First-principles data

HSE06 gives Zn2CaRb2Se4 (C2/m, #12) a lattice constant a of 16.02 Å, a lattice parameter b of 4.177 Å, a lattice constant c of 8.150 Å, a mass per unit volume of 4.242 g/cm³, an average nearest-neighbor distance of 2.738 Å and a conventional-cell β of 109.2 deg. r2SCAN+rVV10 gives vanadium-site Fe (Fe_V) (site 2 of 3) in V5B6 (Cmmm, #65) (1 in 20) a density of electronic states g(E) within roughly 0.4 eV on either side of the Fermi level of 0.361 states/eV per atom, a degree of spin polarisation around EF of -0.28 %, a total magnetization of the cell of 2.755 μ_B and a max. atomic spin moment ms of 2.348 μ_B. r²SCAN gives a neutral Pb antisite on the Ba site (Pb_Ba) in orthorhombic barium plumbate (30-atom cell, from the pure elements) a formation energy E_f of 4.4 eV. HSE12s predicts that the (010) surface of Ba2GeO2Te2 (P2_1/m, #11) (12.8 Å film) has a valence band maximum below the vacuum level of 5.5 eV.